{"formula": "KIn2PuBr6", "sg": "R3", "xc": "r2SCAN+U", "nearest-neighbour bond length d(Pu–Br) [Å]": 2.88, "nearest-neighbour bond length d(K–Br) [Å]": 3.21, "nearest-neighbour bond length d(In–Br) [Å]": 3.23}